Simulation summary

r²SCAN predicts that SrSc$_{2}$Ni$_{9}$ in R-3m has a principal component of the electric field gradient at the strontium site of 4.11 ×10²¹ V/m², a η$_{Q}$(Sr) of 0.00, a magnitude of the Sr quadrupole coupling constant of 30.3 MHz, a highest pure quadrupole resonance frequency of strontium of 5.06 MHz, a principal component of the electric field gradient at the scandium site of 0.90 ×10²¹ V/m² and a η$_{Q}$(Sc) of 0.00.
r²SCAN gives V$_{4}$WFe in P4/mmm a principal component of the electric field gradient at the tungsten site of 1.06 ×10²¹ V/m², a η$_{Q}$(W) of 0.00, a principal component of the electric field gradient at the iron site of -3.38 ×10²¹ V/m² and a η$_{Q}$(Fe) of 0.00.
r²SCAN predicts that AgAl$_{5}$ in P-3m1 has a principal component of the electric field gradient at the silver site of 0.33 ×10²¹ V/m² and a η$_{Q}$(Ag) of 0.00.
r²SCAN+rVV10 predicts that YInGeS$_{4}$ in P2$_{1}$ has a principal component of the electric field gradient at the yttrium site of -4.08 ×10²¹ V/m², a η$_{Q}$(Y) of 0.87, a principal component of the electric field gradient at the indium site of -4.86 ×10²¹ V/m², a η$_{Q}$(In) of 0.68, a magnitude of the In quadrupole coupling constant of 90.7 MHz and a highest pure quadrupole resonance frequency of indium of 14.5 MHz.
r²SCAN gives VCr14Mn in Cmmm a principal component of the electric field gradient at the vanadium site of 1.46 ×10²¹ V/m², a η$_{Q}$(V) of 0.22, a magnitude of the V quadrupole coupling constant of 1.84 MHz, a highest pure quadrupole resonance frequency of vanadium of 0.392 MHz, a principal component of the electric field gradient at the manganese site of -1.40 ×10²¹ V/m² and a η$_{Q}$(Mn) of 0.28.
r²SCAN gives Mg$_{6}$Rh$_{5}$In in Immm a principal component of the electric field gradient at the indium site of 9.70 ×10²¹ V/m², a η$_{Q}$(In) of 0.58, a magnitude of the In quadrupole coupling constant of 181 MHz and a highest pure quadrupole resonance frequency of indium of 29.4 MHz.
r²SCAN gives Hf$_{4}$MnRu$_{3}$ in Pmmm a principal component of the electric field gradient at the manganese site of -1.81 ×10²¹ V/m², a η$_{Q}$(Mn) of 0.28, a magnitude of the Mn quadrupole coupling constant of 14.5 MHz and a highest pure quadrupole resonance frequency of manganese of 4.28 MHz.
r²SCAN gives RaSr$_{3}$Sn$_{2}$ in Pmc2$_{1}$ a principal component of the electric field gradient at the radium site of 15.2 ×10²¹ V/m² and a η$_{Q}$(Ra) of 0.30.